Computed values

crystal & space group & method & result \\
\hline
W5Mo4Cr & P4/mmm & DFT-r2SCAN & average interband dielectric loss factor ε″ over the 800–2500 nm band 53 \\
CoGaF5 & C2/c & r2SCAN+U & formation energy relative to the convex hull 57 meV/atom; mass density 4.39 g cm⁻³ \\
BaCaLa2Pt & P4/mmm, no. 123 & DFT-r2SCAN & Fermi-level density of states g(EF) in the presence of SOC 0.90 per eV per atom \\
La3Sc2S7 & C2/m, no. 12 & DFT-r2SCAN & unscreened Drude plasma energy 1.87 eV; lowest principal unscreened plasma frequency 0.70 eV; lowest plasmon energy 1.04 eV; interband absorption edge 2.61 eV; spectral width of the transmission window above the plasmon 1.57 eV; solar absorptance αs (opaque) 77 % \\